First-principles data

Within r2SCAN meta-GGA, Cd3Zn2STe4 [Cm, no. 8] (at a pressure of 3 GPa) is found to have an effective mass of electrons of 0.12 m_e.
Within r²SCAN+SOC, La2Zr2O7 pyrochlore ((111) plane strained biaxially by +2.4%) (remark: doubtful) is found to have a harmonic average of the effective mass of holes over crystal directions of 0.857 m_e.
W2N3 [P6_3/mmc, no. 194] (+3.6% uniaxial strain parallel to [0001]) was studied in HSE06+D3(BJ), where its calculated band gap Eg equals 0.00 eV.
Within DFT (PBEsol), Ca2PtO4 [Cmmm, no. 65] is found to have a θD^el of 413.8 K.
Within DFT (PBEsol), Mg2Hg2ZnTe5 [R3m, no. 160] (R3m atomic arrangement with 25% mixed pairs) is found to have a calculated band gap Eg of 0.28 eV.
Mg4Sn3GeAs8 [P1, no. 1] was studied in LC-ωPBE, where its calculated band gap Eg equals 5.85 eV.
Within PET-OMAD-S (machine-learned potential), ordered GeSe0.25Te0.75 [Cm, no. 8] ((001) plane strained biaxially by -3.6%) is found to have an E_strained − E_unstrained of 8.716 meV per atom and a mean in-plane stress σ∥ (positive = tensile) of -1.461 GPa.
ZnSiSbAs [I2_12_12_1, no. 24] was studied in TASK, where its harmonic average of the effective mass of holes over crystal directions equals 0.166 m_e.
Within r2SCAN meta-GGA, Zr6FeNi [I4/mmm] is found to have a near-Fermi-level density of states (DOS, window half-width ≈ 0.2 eV) of 0.954 states/eV per atom, a spin polarisation in the vicinity of the Fermi level of -12.94 % and a highest spin magnetic moment among all atomic sites of 1.563 Bohr magnetons.
Within MACE-MPA-0 (machine-learned potential), Nb2TaVGe2 [Immm] is found to have a V/N of 16.4 Å3/atom.
Within evGW@r²SCAN, Cd3Ga3Si2SbO14 [P321] is found to have a strong-absorption edge at α = 10 × 10⁴ cm⁻¹ of 5.980 eV, a R(589 nm) of 7.350 %, a n(589 nm) of 1.744, an Im(ñ) at 589 nm of 0.000, a n(193 nm) of 2.009 and an Im(ñ) at 193 nm of 0.220.
Within v2-sregTM, MoWCo4Ni2 [Cmmm, no. 65] ((010) plane strained biaxially by -2.4%) is found to have a calculated band gap Eg of 0.00 eV.